Calculated properties

Formula & Space group & Theory & Remark & Energy of mixing from Ni3Co and Cu3Co in the Pm-3m structure [meV/atom] \\
\hline
Cu2NiCo & P4/mmm & DFT (r2SCAN) & doubtful: the cell and its end members may not have kept one structure & 48.23 \\
CuNi2Co & P4/mmm, no. 123 & DFT-PBEsol & doubtful: the cell and its end members may not have kept one structure & 28.15 \\